β-InGaO3 / MACE-MPA-0 (machine-learned potential) / isotropic shear modulus μ (Hill approximation) 54.22 GPa / polycrystalline Young's modulus (Hill) 142.0 GPa / Poisson's ratio (Voigt–Reuss–Hill average) 0.309 / polycrystalline longitudinal elastic wave velocity v_l 5.718 km s⁻¹ / speed of sound (shear waves, polycrystal) 3.005 km s⁻¹ / Debye temperature (elastic) 427.0 K
trigonal C1 Ge1 Si2 (#156), substitutional boron impurity at the carbon site (BC), 1 out of 9 / GFN1-xTB (tight binding) / N(E) within ~0.4 eV of E_F 0.104 states/eV per atom
cubic Bi1 Ca6 N2 Si1 (#225), neutral bismuth-on-silicon antisite (BiSi), cell size N_atoms = 40 / r2SCAN / N(E) within ~0.4 eV of E_F 0.379 states/eV per atom
C49 TiSi2 (#63) / PET-MAD-S 1.6 (machine-learned potential) / formation energy -0.55 eV per atom; vs lab value: TiSi2 (orthorhombic, Fddd): formation enthalpy = -42.9 kcal/mol
Ag5CuSn2 (Pm), under +0.8% of biaxial strain in the (001) plane (on the ordered crystal's own axes) / r2SCAN / N(E) within ~0.4 eV of E_F 0.255 states/eV per atom
monoclinic Sb4 Se3 Te3 (#12), two-dimensional crystal, 1 monolayer / PBE+D3 / EA 4.25 eV
Au, (110) film, about 13 Å thick, with Ag for the outermost Au / PBE / vacuum work function 4.23 eV
AlGa3N4 (P3m1), neutral Al vacancy, 32-atom cell / r2SCAN / total spin moment m_s of the cell 3 Bohr magnetons / highest spin moment of any atom 0.601 Bohr magnetons
rhombohedral Al2 C1 S1 (#160) / PBE / computed largest energy gap near the Fermi level 0.857 eV / computed HOMO-LUMO gap 0.857 eV
Al6PAs5 (P3m1) / LDA / length of lattice vector a 3.962 angstrom / unit-cell parameter c 19.40 angstrom
NbWSe2Te2 (P3m1), V substituting for W, 1 in 4 / PBE (remark: doubtful: it includes the strain energy of another functional's geometry) / substitutional energy -0.61 eV
monoclinic Hf4 S5 Se3 (#8) / r2SCAN+D3(BJ) / length of lattice vector a 13.55 angstrom / lattice parameter b 3.668 angstrom / unit-cell parameter c 12.69 angstrom / mass per unit volume 6.572 g/cm3 / avg. NN distance r_NN 2.557 angstrom / angle between the a and c axes of the conventional cell 117.1 degrees